Compound, System, Functional, Remark, "Equilibrium O-H bond length, charge state +5 [Å]", "Harmonic O-H bond-stretching frequency, q = +5 [cm-1]", Anharmonic O–H stretch-mode frequency at charge state +5 [cm-1], "Harmonic O–D stretching frequency, charge state +5 [cm-1]", Anharmonic O-deuterium stretching vibrational frequency in the +5 charge state [cm-1]
near-interface N_O plus H in an a-HfO₂/a-In₃GaZn₂O₈ stack, 2.6 Å into the amorphous In3GaZn2O8 from interface 1, DFT (r2SCAN), one site in one model; the passivant doesn't stay bonded at the defect; this method missed its lab check, 0.989, 3236, 2891, 2356, 2177